DFT results

PBEsol run on MgZnSi2N4 (P21) finished: shortest distance from Mg to its first shell of neighbours = 2.055 Å, longest distance from Mg to its first shell of neighbours = 2.111 Å